{"formula": "In2Al3P5", "sg": "I-4m2", "case": "on the lattice of In2Al3As5", "xc": "HSE06 hybrid DFT", "computed minimum vertical band gap [eV]": 2.054}
{"formula": "Li3PSe4 (lithium tetraselenophosphate)", "sg": "P-43m, no. 215", "xc": "DFT (PBEsol)", "m_h* (harmonic average over directions) [m₀]": 1.658, "isotropic shear modulus μ (Hill approximation) [GPa]": 4.43, "aggregate Young's modulus Y (VRH) [GPa]": 11.47, "stiffness matrix element C11 [GPa]": 21.27, "stiffness matrix element C12 [GPa]": 3.27}
{"formula": "IrPtGe2", "sg": "Pmc21, no. 26", "xc": "vdW-DF2", "average DOS within approximately ±0.2 eV of the Fermi level [states/eV per atom]": 0.218}
{"formula": "In2Rh4NbTa3", "sg": "Amm2, no. 38", "case": "+1.6% biaxial (010) strain at constant perpendicular cell length", "xc": "r2SCAN meta-GGA", "mean nearest-neighbour distance [Å]": 2.722, "smallest first-neighbour distance of niobium [Å]": 2.682, "longest Nb–neighbour distance in the first coordination sphere [Å]": 3.416}
{"formula": "CuKCl2", "sg": "R-3m, no. 166", "xc": "r2SCAN meta-GGA", "lowest optical phonon frequency at Γ (imaginary shown as negative) [cm^-1]": 88.24, "average ε_∞": 2.246, "static refractive index n(0) averaged over directions": 1.499, "double refraction (n_e − n_o)": 0.125}
{"formula": "PbSnBe2Sb4", "sg": "I-4, no. 82", "xc": "SCAN", "volume [Å³/atom]": 28.4}
{"formula": "Y2TeH4", "sg": "R-3m", "xc": "r2SCAN meta-GGA", "stiffness matrix element C33 [GPa]": 172.1, "stiffness matrix element C44 [GPa]": 45.80, "Poisson's ratio (Voigt–Reuss–Hill average)": 0.208, "polycrystalline P-wave velocity [km/s]": 5.369, "aggregate shear-wave velocity V_S [km/s]": 3.261, "Debye temperature from elastic constants [K]": 446.8}
{"formula": "MgCd4S2Se3", "sg": "Imm2", "case": "-3% biaxial strain in the (001) plane", "xc": "r2SCAN meta-GGA", "longest Cd–neighbour distance in the first coordination sphere [Å]": 2.632, "out-of-plane strain normal to (001) [%]": 4.268}